Calculated properties

According to transition-state theory on HSE06//r2SCAN+rVV10 with r2SCAN+rVV10's prefactor, an isolated Ag adatom on clean m-ZrO2(-111) (remark: the same calculation in r2SCAN+rVV10 missed its lab check on barriers) has a rate per path of hopping in the easiest direction (25 °C) of 2.3e+09 s⁻¹, a rate per path of hopping in the easiest direction (100 °C) of 9.8e+09 s⁻¹, a rate per path of hopping in the easiest direction (250 °C) of 5.2e+10 s⁻¹ and a rate per path of hopping in the easiest direction (400 °C) of 1.3e+11 s⁻¹.
According to transition-state theory on PBEsol, one Ni adatom on strained Ti(0001) (ε_xx = ε_yy = +1.5%) (remark: not checked against measurements; the adatom is metastable, as it's lower once it enters or rearranges the surface; the prefactor is assumed, and may be tenfold off) has a rate per path of hopping in the easiest direction (25 °C) of 4.6e+09 s⁻¹, a rate per path of hopping in the easiest direction (100 °C) of 2.5e+10 s⁻¹, a rate per path of hopping in the easiest direction (250 °C) of 1.8e+11 s⁻¹ and a rate per path of hopping in the easiest direction (400 °C) of 5.8e+11 s⁻¹.
According to transition-state theory on r2SCAN+rVV10, an isolated In atom on the clean (10-10) surface of wurtzite-phase ZnO (remark: this method missed its lab check on barriers; may depend on the cell and k-mesh) has a rate per path of hopping in the easiest direction (25 °C) of 4.6e+07 s⁻¹, a rate per path of hopping in the easiest direction (100 °C) of 3.7e+08 s⁻¹, a rate per path of hopping in the easiest direction (250 °C) of 4e+09 s⁻¹ and a rate per path of hopping in the easiest direction (400 °C) of 1.5e+10 s⁻¹.
At the transition-state theory on RPBE with r2SCAN+rVV10's prefactor level, a single Zr adatom on the Ag(100) surface (remark: the same calculation in r2SCAN+rVV10 missed its lab check on barriers) shows a rate per path of hopping in the easiest direction (25 °C) of 410 s⁻¹, a rate per path of hopping in the easiest direction (100 °C) of 40000 s⁻¹, a rate per path of hopping in the easiest direction (250 °C) of 7.3e+06 s⁻¹ and a rate per path of hopping in the easiest direction (400 °C) of 1.3e+08 s⁻¹.
At the transition-state theory on r2SCAN+rVV10 level, a single Ag adatom on Au(111) under 1.5% of biaxial tension (remark: not checked against measurements) shows a rate per path of hopping in the easiest direction (25 °C) of 4.7e+10 s⁻¹.
At the transition-state theory on PBEsol with r2SCAN+rVV10's prefactor level, a single Al adatom on monolayer WSe2 under 3% of biaxial tension (remark: the same calculation in r2SCAN+rVV10 missed its lab check on barriers) shows a rate per path of hopping in the easiest direction (25 °C) of 1.8e+07 s⁻¹, a rate per path of hopping in the easiest direction (100 °C) of 2.2e+08 s⁻¹, a rate per path of hopping in the easiest direction (250 °C) of 3.9e+09 s⁻¹ and a rate per path of hopping in the easiest direction (400 °C) of 1.9e+10 s⁻¹.
At the transition-state theory on rev-vdW-DF2 level, a lone Hf atom on otherwise adsorbate-free θ-TaN(0001) with Ta as the outermost layer (remark: the same calculation in r2SCAN+rVV10 missed its lab check on barriers) shows a rate per path of hopping in the easiest direction (25 °C) of 3.6e+08 s⁻¹, a rate per path of hopping in the easiest direction (100 °C) of 2e+09 s⁻¹, a rate per path of hopping in the easiest direction (250 °C) of 1.4e+10 s⁻¹ and a rate per path of hopping in the easiest direction (400 °C) of 4e+10 s⁻¹.
At the transition-state theory on r2SCAN+rVV10 level, a single Mo adatom on Ir(111) with a quarter monolayer of C (remark: not checked against measurements; the search for paths was incomplete; a lower route may have been missed; the added element's arrangement is assumed; the prefactor is assumed, and may be tenfold off) shows a rate per path of hopping in the easiest direction (25 °C) of 1e-15 s⁻¹, a rate per path of hopping in the easiest direction (100 °C) of 4.9e-10 s⁻¹, a rate per path of hopping in the easiest direction (250 °C) of 0.0016 s⁻¹ and a rate per path of hopping in the easiest direction (400 °C) of 6.9 s⁻¹.
According to transition-state theory on RPBE, one Co adatom on strained Al(111) (ε_xx = ε_yy = +1.5%) (remark: not checked against measurements; a lower route may have been missed; the adatom is metastable, as it's lower once it enters or rearranges the surface; functionals disagree on its spin; the prefactor is assumed, and may be tenfold off) has a rate per path of hopping in the easiest direction (25 °C) of 1.7e+07 s⁻¹, a rate per path of hopping in the easiest direction (100 °C) of 2.8e+08 s⁻¹, a rate per path of hopping in the easiest direction (250 °C) of 7.4e+09 s⁻¹ and a rate per path of hopping in the easiest direction (400 °C) of 4.8e+10 s⁻¹.
At the transition-state theory on RPBE with PBEsol's prefactor level, a single Cu adatom on the V(110) surface (remark: the same calculation in r2SCAN+rVV10 missed its lab check on barriers; the slab's magnetism may be an artefact) shows a rate per path of hopping in the easiest direction (25 °C) of 9.2e+08 s⁻¹, a rate per path of hopping in the easiest direction (100 °C) of 4.1e+09 s⁻¹, a rate per path of hopping in the easiest direction (250 °C) of 2.3e+10 s⁻¹ and a rate per path of hopping in the easiest direction (400 °C) of 5.8e+10 s⁻¹.
At the transition-state theory on RPBE with r2SCAN+rVV10's prefactor level, a single Au adatom on the Zn(0001) surface (remark: the same calculation in r2SCAN+rVV10 missed its lab check on barriers) shows a rate per path of hopping in the easiest direction (25 °C) of 1.4e+10 s⁻¹ and a rate per path of hopping in the easiest direction (100 °C) of 3.5e+10 s⁻¹.
According to transition-state theory on RPBE with r2SCAN+rVV10's prefactor, a single Re adatom on the Pt(111) surface (remark: the same calculation in r2SCAN+rVV10 missed its lab check on barriers) has a rate per path of hopping in the easiest direction (25 °C) of 21000 s⁻¹, a rate per path of hopping in the easiest direction (100 °C) of 1e+06 s⁻¹, a rate per path of hopping in the easiest direction (250 °C) of 8.7e+07 s⁻¹ and a rate per path of hopping in the easiest direction (400 °C) of 1e+09 s⁻¹.
At the transition-state theory on PBEsol with r2SCAN+rVV10's prefactor level, a lone manganese adatom on monolayer MoTe2 (remark: the same calculation in r2SCAN+rVV10 missed its lab check on barriers; a closer site of lower spin may have been missed) shows a rate per path of hopping in the easiest direction (25 °C) of 1.5e+07 s⁻¹, a rate per path of hopping in the easiest direction (100 °C) of 1.9e+08 s⁻¹, a rate per path of hopping in the easiest direction (250 °C) of 3.4e+09 s⁻¹ and a rate per path of hopping in the easiest direction (400 °C) of 1.7e+10 s⁻¹.
According to transition-state theory on rev-vdW-DF2 with r2SCAN+rVV10's prefactor, a single Na adatom on Si(100)-(2×1), with one OH and one H on each dimer, and every OH on the same side of the row (remark: the same calculation in r2SCAN+rVV10 missed its lab check on barriers; a lower route may have been missed) has a rate per path of hopping in the easiest direction (25 °C) of 17000 s⁻¹, a rate per path of hopping in the easiest direction (100 °C) of 810000 s⁻¹, a rate per path of hopping in the easiest direction (250 °C) of 6.5e+07 s⁻¹ and a rate per path of hopping in the easiest direction (400 °C) of 7.5e+08 s⁻¹.
According to transition-state theory on RPBE with r2SCAN+rVV10's prefactor, a Mg adatom on bare TiN(100) (remark: the same calculation in r2SCAN+rVV10 missed its lab check on barriers; the program warned about an electronic state; only a scale, as the barrier is under 3 kT) has a rate per path of hopping in the easiest direction (400 °C) of 6.9e+11 s⁻¹.
According to transition-state theory on r2SCAN+rVV10, a single Rh adatom on monolayer WS2 (remark: this method missed its lab check on barriers) has a rate per path of hopping in the easiest direction (25 °C) of 0.65 s⁻¹, a rate per path of hopping in the easiest direction (100 °C) of 260 s⁻¹, a rate per path of hopping in the easiest direction (250 °C) of 250000 s⁻¹ and a rate per path of hopping in the easiest direction (400 °C) of 1.1e+07 s⁻¹.
According to transition-state theory on r2SCAN+rVV10, a single Ni adatom on bare CoSi2(111), ending in a Si-Co-Si trilayer (remark: this method missed its lab check on barriers) has a rate per path of hopping in the easiest direction (25 °C) of 2.2e-19 s⁻¹, a rate per path of hopping in the easiest direction (100 °C) of 5.4e-13 s⁻¹, a rate per path of hopping in the easiest direction (250 °C) of 1e-05 s⁻¹ and a rate per path of hopping in the easiest direction (400 °C) of 0.11 s⁻¹.
According to transition-state theory on RPBE with r2SCAN+rVV10's prefactor, a single Mn adatom on the Re(0001) surface (remark: the same calculation in r2SCAN+rVV10 missed its lab check on barriers; only a scale, as the barrier is under 3 kT) has a rate per path of hopping in the easiest direction (100 °C) of 1e+11 s⁻¹, a rate per path of hopping in the easiest direction (250 °C) of 2.3e+11 s⁻¹ and a rate per path of hopping in the easiest direction (400 °C) of 3.7e+11 s⁻¹.